With DD-PBE0 on HSE06 geometries, we obtain for Ga on Si's site next to interstitial Li in α-quartz SiO2 [P3221] (charge +1, spin 1/2, about C1 symmetry, nucleus: Li with 4 O at 1.93 to 2.00 Å, 1 Si at 2.59 Å and 1 Ga at 2.63 Å, part of the defect, 3.97 Å from the atom with the most spin) (remark: HSE06, which gave the structure, may spread the hole too far) an isotropic ⁷Li hyperfine coupling a of -0.15 MHz, an axial ⁷Li hyperfine coupling b (A∥ = a + 2b) of 0.43 MHz, a quadrupole coupling eQVzz/h of ⁷Li of -0.10 MHz and a net spin on the atom (in its Voronoi cell) of 0.000 electrons.
With PBEsol on HSE06 geometries, we obtain for a Li–Fe defect pair (Li_i–Fe_Ga) in wurtzite gallium mononitride [P6_3mc] (charge 0, spin 2, about Cs symmetry, nucleus: Li with 3 N at 1.89 to 1.98 Å, 1 Fe at 2.33 Å and 5 Ga at 2.34 to 2.45 Å, part of the defect, 2.33 Å from the atom with the most spin) an isotropic ⁷Li hyperfine coupling a of -0.40 MHz, an axial ⁷Li hyperfine coupling b (A∥ = a + 2b) of 1.90 MHz, a quadrupole coupling eQVzz/h of ⁷Li of -0.26 MHz and a net spin on the atom (in its Voronoi cell) of 0.001 electrons.
Calculations on Li on Mg's site next to Li on Mg's site in MgO [Fm-3m] (charge 0, spin 1, about D2h symmetry, nucleus: Li with 4 O at 1.99 to 2.12 Å, part of the defect, 2.38 Å from the atom with the most spin, mean of 2 alike) with DD-PBE0 on HSE06 geometries (remark: HSE06, which gave the structure, may spread the hole too far) yield an isotropic ⁷Li hyperfine coupling a of -2.33 MHz, an axial ⁷Li hyperfine coupling b (A∥ = a + 2b) of -0.92 MHz, a quadrupole coupling eQVzz/h of ⁷Li of -0.10 MHz and a net spin on the atom (in its Voronoi cell) of 0.002 electrons.
With PBEsol on HSE06 geometries, we obtain for a Li–Fe defect pair (Li_i–Fe_Ga) in beta-gallium sesquioxide (charge +1, spin 5/2, on the Ga site with 6 O at a mean 2.00 Å, about C1 symmetry, nucleus: Li with 4 O at 1.74 to 2.23 Å and 3 Ga at 2.31 to 2.60 Å, part of the defect, 3.68 Å from the atom with the most spin) an isotropic ⁷Li hyperfine coupling a of 1.14 MHz, an axial ⁷Li hyperfine coupling b (A∥ = a + 2b) of 0.68 MHz, a quadrupole coupling eQVzz/h of ⁷Li of -0.40 MHz and a net spin on the atom (in its Voronoi cell) of 0.009 electrons.
Calculations on a Zn–Li defect pair (Zn_Al–Li_Al) in 2H-aluminium nitride (charge 0, spin 3/2, about Cs symmetry, nucleus: Li with 4 N at 1.96 to 2.13 Å, part of the defect, 2.13 Å from the atom with the most spin) with HSE06 yield an isotropic ⁷Li hyperfine coupling a of 1.10 MHz, an axial ⁷Li hyperfine coupling b (A∥ = a + 2b) of -1.44 MHz, a quadrupole coupling eQVzz/h of ⁷Li of 0.19 MHz, a net spin on the atom (in its Voronoi cell) of 0.110 electrons and a net p spin on the atom (in its PAW sphere) of 0.015 electrons.